Within r2SCAN+U, Mo4O11 [Pc, no. 7] (remark: the magnetic order is undecided) is found to have a maximum local magnetic moment of 1.32 μB.

Within HSEsol, CsBr7 [R-3m] is found to have a net magnetic moment μ of 0.0 μB/atom.

Zr2TlNaSe5 [P21/m, no. 11] (spin-paired calculation) was studied in r2SCAN+rVV10, where its enthalpy of formation equals -1.3 eV/atom.

Within DFT (r2SCAN), Na2SrSn [F-43m] is found to have a volume of 31 Å³ per atom.

Within DFT (r2SCAN), Tl5Pd2F13 [Cmmm] is found to have a ρ_calc of 7.89 g/cm^3, a decomposition energy ΔEd (compound minus competing phases) of 3 meV atom⁻¹ and an E_coh per atom of 3.34 eV/atom.

Within G0W0 with the Wannier-Mott model (from r2SCAN), In4NaBr5 [Amm2, no. 38] (remark: with the binding by the Wannier-Mott model) is found to have a theoretical Eg^opt (G0W0+BSE) of 2.57 eV.

BiYbO4 [I41/a, no. 88] was studied in hybrid DFT (HSE06), where its theoretical minimum direct band gap equals 2.51 eV and its ρ_calc equals 9.68 g/cm^3.

Within r2SCAN+U, K2HgNiF6 [Fm-3m] is found to have a volume of 15 Å³ per atom.